First-principles data

- wurtzite AlN (P6₃mc), Li_Al-Ti_Al pair, charge -1, atom: N with 1 Ti at 1.83 Å, 2 Al at 1.86 Å and 1 Li at 2.12 Å, 1.8 Å from the defect: HSE06 ΔSCF on r²SCAN geometries (remark: such values missed their lab check) N 1s BE shift vs. pristine crystal -0.88 eV
- bare (0001) β-Si₃N₄, N atom (bonded to H and 2 Si, and to Si of the surface) of intact adsorbed SiMe3(NHSiMe3), coverage 0.67 per nm²: HSE06 ΔSCF on r²SCAN+rVV10 geometries (remark: not checked against measurements; the surface is metastable, as it has a lower form; at best metastable, as a reacted form is lower) shift in N 1s binding energy relative to N bonded to H and 2 Si in SiMe3(NHSiMe3) gas 2.11 eV